First-principles data

compound; symmetry; system; functional; surface energy [J/m2]
potassium hexafluoroosmate(V); R-3; (01-12) face; r2SCAN; 0.16
Zr2Ni2P3; C2/m; (001) face, NM calculation; r2SCAN; 1.31
Ag2HgO2; P43212; (100) face; r2SCAN; 0.61
TiMoN2; Pmmn; (101) face; r2SCAN; 2.46
Zr5AlPb2; I4/mcm; (001) face; r2SCAN; 1.50
Rb6Si10O23; Amm2; (100) face; r2SCAN; 0.86
Y2Co17; R-3m; (01-12) face; r2SCAN; 2.22
wurtsalt ZnZrN2; P3m1; (11-20) surface; r2SCAN; 1.60
NiAs-type TiSb; P63/mmc; (10-12) surface; r²SCAN+rVV10; 1.36
Sc3Ni3Zn; Cmcm; (021) face, NM calculation; r2SCAN; 1.56
potassium tetrathioantimonate; I-43m; (100) face; r²SCAN+rVV10; 0.36
Zr2Co2Pb; Cmmm; (010) surface; r2SCAN; 1.23